Computed values

Compound & Symmetry & Functional & Remark & Result & measured \\
\hline
Y2CoMnO6 & P21/c & r²SCAN+U shifted to the HSE06 gap & - & long-wavelength index of refraction 2.33; electronic contribution to the dielectric constant 5.41; n at 589 nm 2.50; Δn(λ → ∞) 0.052; birefringence Δn at 589 nm 0.070; V$_{d}$ 7.8 & - \\
CsCm(SeO$_{4}$)$_{2}$ & P$\bar{3}$, #147 & r²SCAN shifted to the HSE06 gap & - & long-wavelength index of refraction 1.63; electronic contribution to the dielectric constant 2.67; n at 589 nm 1.65; Δn(λ → ∞) 0.023; birefringence Δn at 589 nm 0.023; V$_{d}$ 53 & - \\
C$_{16}$H$_{24}$MnN$_{6}$O$_{10}$S$_{4}$ & P$\bar{1}$, #2 & r²SCAN+rVV10 shifted to the HSE06 gap & - & long-wavelength index of refraction 1.79; electronic contribution to the dielectric constant 3.19; n at 589 nm 1.84; Δn(λ → ∞) 0.441; birefringence Δn at 589 nm 0.523; V$_{d}$ 19 & - \\
SnNaSbTe$_{3}$ & P3m1, #156 & r²SCAN+rVV10 shifted to the HSE06 gap & - & long-wavelength index of refraction 4.64; electronic contribution to the dielectric constant 21.5; n at 589 nm 5.73; Δn(λ → ∞) 0.576; birefringence Δn at 589 nm 0.146; direct optical absorption onset E$_{onset}$ at 1 μm⁻¹ 0.95 eV & - \\
FeCoLaSrO$_{6}$ & Cm, #8 & r²SCAN+U shifted to the HSE06 gap & - & long-wavelength index of refraction 3.17; electronic contribution to the dielectric constant 10.1; n at 589 nm 2.57; Δn(λ → ∞) 0.017; birefringence Δn at 589 nm 0.226; direct optical absorption onset E$_{onset}$ at 1 μm⁻¹ 1.70 eV & - \\
HgMnI3 & P-1 & r²SCAN+U+rVV10 shifted to the HSE06 gap & - & long-wavelength index of refraction 2.25; electronic contribution to the dielectric constant 5.06; n at 589 nm 2.46; Δn(λ → ∞) 0.405; birefringence Δn at 589 nm 0.661; V$_{d}$ 5.2 & - \\
Pu$_{3}$Na$_{4}$SbS$_{8}$ & R$\bar{3}$m, #166 & r²SCAN shifted to the HSE06 gap & - & long-wavelength index of refraction 2.37; electronic contribution to the dielectric constant 5.61; n at 589 nm 2.53; Δn(λ → ∞) 0.269; birefringence Δn at 589 nm 0.370; direct optical absorption onset E$_{onset}$ at 1 μm⁻¹ 2.61 eV & - \\
C$_{2}$H$_{3}$ClCuN & Pnma, #62 & r²SCAN+rVV10 shifted to the HSE06 gap & - & long-wavelength index of refraction 1.80; electronic contribution to the dielectric constant 3.23; n at 589 nm 1.84; Δn(λ → ∞) 0.324; birefringence Δn at 589 nm 0.365; V$_{d}$ 27 & - \\
RuCa$_{2}$P$_{4}$ & Pbca, #61 & r²SCAN shifted to the HSE06 gap & - & long-wavelength index of refraction 3.58; electronic contribution to the dielectric constant 12.8; n at 589 nm 3.75; Δn(λ → ∞) 0.343; birefringence Δn at 589 nm 0.636; direct optical absorption onset E$_{onset}$ at 1 μm⁻¹ 1.21 eV & - \\
UYTl$_{2}$S$_{4}$ & P2/m, #10 & r²SCAN+rVV10 shifted to the HSE06 gap & - & long-wavelength index of refraction 3.07; electronic contribution to the dielectric constant 9.41; n at 589 nm 2.14; Δn(λ → ∞) 0.737; birefringence Δn at 589 nm 0.915; direct optical absorption onset E$_{onset}$ at 1 μm⁻¹ 0.99 eV & - \\
C$_{18}$H$_{8}$N$_{4}$O$_{2}$ & C2/m, #12 & r²SCAN+rVV10 shifted to the HSE06 gap & - & long-wavelength index of refraction 2.03; electronic contribution to the dielectric constant 4.14; n at 589 nm 2.16; Δn(λ → ∞) 0.885; birefringence Δn at 589 nm 1.080; V$_{d}$ 9.7 & - \\
VAl$_{4}$O$_{7}$ & Cmcm, #63 & r²SCAN+U shifted to the HSE06 gap & - & long-wavelength index of refraction 1.68; electronic contribution to the dielectric constant 2.81; n at 589 nm 1.70; Δn(λ → ∞) 0.014; birefringence Δn at 589 nm 0.018; direct optical absorption onset E$_{onset}$ at 1 μm⁻¹ 3.38 eV & - \\
yttrium(III) telluride (Y$_{2}$Te$_{3}$) & C2/m, #12 & r²SCAN shifted to the HSE06 gap with spin–orbit coupling & - & long-wavelength index of refraction 2.87; electronic contribution to the dielectric constant 8.25; n at 589 nm 3.79; Δn(λ → ∞) 0.046; birefringence Δn at 589 nm 0.081; direct optical absorption onset E$_{onset}$ at 1 μm⁻¹ 1.94 eV & - \\
pseudobrookite ferric titanate & - & r²SCAN+U shifted to the HSE06 gap & - & long-wavelength index of refraction 2.22; electronic contribution to the dielectric constant 4.92; n at 589 nm 2.32; Δn(λ → ∞) 0.013; birefringence Δn at 589 nm 0.007; V$_{d}$ 15 & refractive index = 2.39 (pseudobrookite, at 589 nm) \\
PrK$_{2}$IO$_{6}$ & Fm$\bar{3}$m, #225 & r²SCAN shifted to the HSE06 gap & 4f levels left out & long-wavelength index of refraction 1.81; electronic contribution to the dielectric constant 3.28; n at 589 nm 1.84; V$_{d}$ 43; direct optical absorption onset E$_{onset}$ at 1 μm⁻¹ 5.25 eV; calculated E$_{onset}$ − E$_{g}$ 1.02 eV & - \\
C$_{8}$H$_{20}$F$_{4}$O$_{4}$Te & P2$_{1}$, #4 & r²SCAN+rVV10 shifted to the HSE06 gap & - & long-wavelength index of refraction 1.55; electronic contribution to the dielectric constant 2.40; n at 589 nm 1.56; Δn(λ → ∞) 0.023; birefringence Δn at 589 nm 0.023; V$_{d}$ 55 & - \\
In$_{2}$ZnMgF$_{6}$ & Fm$\bar{3}$m, #225 & r²SCAN shifted to the HSE06 gap & - & long-wavelength index of refraction 1.91; electronic contribution to the dielectric constant 3.64; n at 589 nm 1.98; V$_{d}$ 15; direct optical absorption onset E$_{onset}$ at 1 μm⁻¹ 3.89 eV; calculated E$_{onset}$ − E$_{g}$ 0.28 eV & - \\
Tm3CuSiS7 & P63 & r²SCAN shifted to the HSE06 gap & - & long-wavelength index of refraction 2.57; electronic contribution to the dielectric constant 6.59; n at 589 nm 2.71; Δn(λ → ∞) 0.059; birefringence Δn at 589 nm 0.077; V$_{d}$ 15 & - \\
NpYCs$_{2}$S$_{4}$ & P2/m, #10 & r²SCAN+rVV10 shifted to the HSE06 gap & - & long-wavelength index of refraction 2.25; electronic contribution to the dielectric constant 5.04; n at 589 nm 2.51; Δn(λ → ∞) 0.191; birefringence Δn at 589 nm 0.437; direct optical absorption onset E$_{onset}$ at 1 μm⁻¹ 1.93 eV & - \\
CuCaSF & P4/nmm, #129 & r²SCAN shifted to the HSE06 gap & - & long-wavelength index of refraction 2.26; electronic contribution to the dielectric constant 5.12; n at 589 nm 2.37; Δn(λ → ∞) 0.096; birefringence Δn at 589 nm 0.130; V$_{d}$ 14 & - \\
AlMnRbTe$_{3}$ & Cmcm, #63 & r²SCAN+rVV10 shifted to the HSE06 gap & - & long-wavelength index of refraction 2.52; electronic contribution to the dielectric constant 6.33; n at 589 nm 2.74; Δn(λ → ∞) 0.196; birefringence Δn at 589 nm 0.293; direct optical absorption onset E$_{onset}$ at 1 μm⁻¹ 2.59 eV & - \\
Zn$_{7}$Sr$_{2}$F$_{18}$ & P$\bar{1}$, #2 & r²SCAN shifted to the HSE06 gap & - & long-wavelength index of refraction 1.50; electronic contribution to the dielectric constant 2.26; n at 589 nm 1.51; Δn(λ → ∞) 0.011; birefringence Δn at 589 nm 0.011; V$_{d}$ 93 & - \\
LiAc2TcO6 & P21/c & r²SCAN shifted to the HSE06 gap & - & long-wavelength index of refraction 2.44; electronic contribution to the dielectric constant 5.98; Δn(λ → ∞) 0.307; birefringence Δn at 589 nm 2.217; direct optical absorption onset E$_{onset}$ at 1 μm⁻¹ 1.66 eV; calculated E$_{onset}$ − E$_{g}$ 0.07 eV & - \\
AuBaO$_{2}$ & C2/m, #12 & r²SCAN shifted to the HSE06 gap & - & long-wavelength index of refraction 2.25; electronic contribution to the dielectric constant 5.05; n at 589 nm 2.36; Δn(λ → ∞) 0.324; birefringence Δn at 589 nm 0.410; V$_{d}$ 14 & - \\